DFT results

V_O–H complex near the o-Hf0.5Zr0.5O2(100)/a-Al2O3 interface, depth in a-Al2O3 = 0.7 Å, relative to interface 1 by hybrid DFT (HSE06) (remark: one site in one model; a metastable level; the passivant doesn't stay bonded at the defect; this method missed its lab check) => trap level E_t(+2/+1) referenced to E_V of orthorhombic Hf0.5Zr0.5O2 1.45 eV
oxygen interstitial near the interface between orthorhombic Hf0.5Zr0.5O2(100) and amorphous SiO2, 3.0 Å into the orthorhombic Hf0.5Zr0.5O2 from interface 2, bonded to 1 Hf + 2 Zr at charge +1, bonded to 1 Hf + 2 Zr at charge -2 by HISS (remark: one site in one model; includes a wider rearrangement of the stack; the defect moves or rebonds away from this site; its depth differs with its charge; the same calculation in HSE06 missed its lab check) => trap level E_t(+1/0) referenced to E_V of orthorhombic Hf0.5Zr0.5O2 1.87 eV